Calculated properties

When ZrNbNO3 (space group P21, #4) is calculated with GGA-PBEsol, the S-wave velocity of the polycrystalline material is 4.118 km s⁻¹ and the Debye temperature from elastic constants is 612.5 K.
We ran GGA-PBEsol on MgY2Cu2(100) (space group P4/mbm, #127) (slab thickness = 3.8 Å) and found that its surface energy σ is 1.3 J m-2.
We ran r²SCAN on NiHfAs2(100) (space group P4/nmm, #129) (slab thickness = 5.7 Å) and found that its ⟨dNN⟩ is 2.497 Å, its film thickness measured between the outermost atomic centers is 4.416 Å and its min. internuclear distance is 2.271 Å.
When Sc2VAsO8 (space group I-4m2, #119) is calculated with GGA-PBEsol, the Debye temperature from elastic constants is 566.5 K.
When Cu4Ge2S2TeSe3 (space group P1, #1) is calculated with rMS-RPBEl (remark: doubtful: it includes the strain energy of another functional's geometry), the Cu2GeSSe2–Cu2GeSTe2 mixing energy (Imm2 endmembers as reference) is 7.998 meV/atom.
We ran PET-OMat-S (machine-learned potential) on Pd6Ge2As (space group P-62m) and found that its formation enthalpy is -0.5 eV per atom.
When Mg4Rh5Ge(110) (space group P4/mmm, #123) (slab thickness = 6.5 Å) is calculated with r²SCAN, the E_vac − EF is 4.4 eV.
When pyrite-type SiN2(110) (slab thickness = 7.9 Å) is calculated with WC (remark: doubtful: it includes the strain energy of another functional's geometry), the surface energy σ is 4.8 J m-2.
When a (001) slab of potassium hexabromoosmate(IV) (space group C2/m, #12) (slab thickness = 11.9 Å) is calculated with vdW-DF-C09, the E_vac − EF is 4.9 eV.
We ran r2SCAN+D3(BJ)-ATM on the (11-20) surface of K2Na2HgAs2 (space group R-3m) (10.6 Å film) and found that its CBM depth below vacuum is 2.3 eV.
We ran GGA-PBEsol on a neutral P vacancy in Ba4SnP (space group P4/mmm) (24-atom cell) and found that its density of states within about 0.4 eV of the Fermi energy is 0.732 states/eV per atom.
When MgCu2(10-10) (space group P63/mmc, #194) (slab thickness = 4.3 Å) is calculated with r²SCAN (remark: doubtful), the density of states within about 0.2 eV of the Fermi energy is 0.381 states/eV per atom.
We ran r2SCAN-L on a Hf_Sn center in stannite copper zinc tin sulfide (1/4 substitution) (remark: doubtful: it includes the strain energy of another functional's geometry) and found that its substitutional energy is -2.9 eV.
When a sheet of PdNb2S6 (space group C2/m) (1 layer) is calculated with rev-vdW-DF2, the E_vac − EF is 5.8 eV.
When the (110) surface of NiAg8 (space group I4/mmm) (12.0 Å film) is calculated with r²SCAN, the E_vac − EF is 4.3 eV.
When a neutral Zn_V center in V2Ir3Zn (space group P4/mmm, #123) (24-atom cell, μi = μi(pure element)) is calculated with r2SCAN+SOC (remark: doubtful: it includes the strain energy of another functional's geometry), the E_form is 0.6 eV.